a-InGaZnO<sub>4</sub> (low density, 5.24 g/cc), O atom (bonded to 3 In; 3.98 Å from the defect) at interstitial H (charge -1; as H on metal; nearest metals Ga at 1.6 Å, In at 2.7 Å, Ga at 2.7 Å, Ga at 2.9 Å and Zn at 2.9 Å) by r2SCAN (remark: such values missed their lab check; a learned potential made the glass; usually not the lowest form at this charge) => quadrupole coupling C_Q of ¹⁷O 5.11 MHz, field-gradient asymmetry η 0.20